Calculated properties

elemental silicon-I, substitutional Zn impurity paired with a substitutional Zn impurity, charge 0, spin 1, about D3d symmetry, nucleus: Si with 4 Si at 2.34 to 2.36 Å, 2.34 Å from the atom with the most spin, mean of 12 alike; DD-PBE0 on HSE06 geometries (remark: the ground state is unsure; probably depends on the cell's size); N↑ − N↓ in the atom's Voronoi cell: 0.017 electrons
4H-carborundum, N in an interstitial position, 4H polytype, charge +2, spin 1/2, about Cs symmetry, nucleus: C with 1 N at 1.27 Å and 2 Si at 1.90 Å, 1.27 Å from the atom with the most spin; r2SCAN on HSE06 geometries; N↑ − N↓ in the atom's Voronoi cell: 0.147 electrons